Calculated properties

At the PET-OMat-S (machine-learned potential) level, the neutral Hf vacancy in Hf₂CSn (R3̄m, no. 166) (28-atom cell, from the pure elements) shows a formation energy of 3.5 eV.